Simulation summary

SrPbSn2O6 (space group P4/mmm, tetragonal) was studied in DFT-PBE, where its cell length a equals 4.116 Å, its length of lattice vector c equals 8.233 Å, its mass density equals 7.479 g/cm^3 and its mean nearest-neighbour distance equals 2.225 Å.

LuAl2GaO6 (space group R3, rhombohedral) was studied in B3LYP, where its computed band gap equals 6.22 eV.

Nb2CSi (space group Pmmn, orthorhombic) (at 12 GPa) was studied in DFT (r2SCAN), where its V/N equals 13.5 A^3/atom.

Within PBE+U, Cd3ZnCrO6 (space group Cc, monoclinic) is found to have a net magnetic moment μ of 0.18 μ_B/atom.

Within DFT (r2SCAN), SrFe5O8 (space group P4/m, tetragonal) is found to have a net magnetic moment μ of 0.00 μ_B/atom.

Within DFT (LDA), Ti2Si3C3Sn2 (space group R3m, rhombohedral) is found to have a computed band gap of 0.00 eV.

Mg3CuZn2O6 (space group Cm, monoclinic) was studied in MACE-MPA-0 (machine-learned potential), where its bulk modulus equals 121 GPa.

Within HSE06@PBE, an ultrathin sheet of PbSb2Te4 is found to have an IP of 5.38 eV.

Within DFT (LDA), Bi2Sb2P3I3 (space group Cm) is found to have a computed band gap of 0.00 eV.

Within r2SCAN+rVV10, SnGeO2 (space group P4/nmm, tetragonal) is found to have a V/N of 15.4 A^3/atom.

Sr2ZrFeO6 (space group Fm-3m, cubic) (-1.6% uniaxial strain along [110]) was studied in MACE-MPA-0 (machine-learned potential), where its energy relative to the unstrained structure equals 1.642 meV per atom and its longitudinal stress in uniaxial tension (+) or compression (−) equals -2.534 GPa.

spinel MgGa2O4 (space group Fd-3m) was studied in MACE-MPA-0+D3(BJ) (machine-learned potential), where its V/N equals 10.5 A^3/atom.